SevenNet-l3i5 (machine-learned potential) predicts that KCuBi2O6 [R32] (remark: doubtful: the cell and its end members may not have kept one structure) has a ΔE_mix vs. R3̄c CuBiO₃ and R3̄c KBiO₃ of 84.78 meV/atom.